Simulation summary

* GaTaO4 (C2/m): r2SCAN density 6.98 g/cc, decomposition energy (negative if stable) 14 meV atom⁻¹, cohesive energy (E_coh) 6.33 eV/atom
* double perovskite Sr2CaUO6: r2SCAN modulus of rigidity (G) 52 GPa, Young's modulus 134 GPa
* YAP (YAlO3): derived from HSE06, and from the study of self-trapping (r²SCAN, with the carrier's self-interaction removed), with any spin-orbit correction computed bandgap with any SOC correction, minus the depth of the hole polaron level 5.80 eV
* Ta3Co5 (No. 63): r2SCAN cell volume per atom 13.3 Å3/atom
* La3AlC3 (P21/c), no spin: r2SCAN density 6.05 g/cc, cohesive energy (E_coh) 5.65 eV/atom
* Ag2GeTe2S (No. 36), (2 0 1) face: r2SCAN (remark: perhaps lowered by a distortion) specific surface energy 0.21 J/m²
* ordered MgTe0.8S0.2 (No. 119): r²SCAN+rVV10 net spin moment 0.00 Bohr magnetons per atom
* Mn4Co5Ga (No. 123): r2SCAN net spin moment 0.00 Bohr magnetons per atom
* HfTi2N4 (No. 63), B_i: r2SCAN single-atom boron binding energy in the host 2.46 eV, relaxation volume of one B interstitial 2.6 Å^3, B-induced change in net cell magnetic moment (one atom added) 0.00 μ_B
* YRh5 (No. 191), (11-22) face: r2SCAN specific surface energy 2.04 J/m²
* ScInSe2 (R-3m), (0001) surface: r²SCAN+rVV10 (remark: may be polar) specific surface energy 0.62 J/m²
* Zr2RuOs (No. 225), (1 1 0) face: r2SCAN specific surface energy 2.39 J/m²